DFT results

α-quartz SiO2 (space group P3221), P on Si's site next to interstitial O, net spin 1 μB at charge 0 and 0 μB at charge -1, in a metastable form at charge -1 by DD-r²SCAN -> transition level above valence band (0/-1) 5.60 eV, transition level below conduction band (0/-1) 4.98 eV
4H-SiC, complex of a vanadium substitutional on silicon and hydrogen in an interstitial position, lowest-energy configuration for each charge state by r2SCAN (remark: not checked against measurements) -> transition level above valence band (+2/+1) 0.55 eV, pressure coefficient of the transition level's height above the valence band (+2/+1) 2 meV/GPa, pressure coefficient of the transition level's depth below the conduction band (+2/+1) 0 meV/GPa
ferroelectric orthorhombic HfO2, strontium–vacancy complex (SrHf–VO), lowest-energy configuration for each charge state by r2SCAN (remark: not checked against measurements) -> transition level above valence band (0/-1) 3.48 eV, pressure coefficient of the transition level's height above the valence band (0/-1) 3 meV/GPa, pressure coefficient of the transition level's depth below the conduction band (0/-1) 8 meV/GPa
Zn4SeS3 (space group P-43m), Zr on Zn's site, an ordered alloy by r²SCAN with HSE06 band edges (remark: less sure for a partly filled d or f shell; the host's gap may be too narrow) -> transition level above valence band (+2/+1) 1.63 eV, transition level below conduction band (+2/+1) 1.40 eV, transition level above valence band (+1/0) 2.52 eV, transition level below conduction band (+1/0) 0.52 eV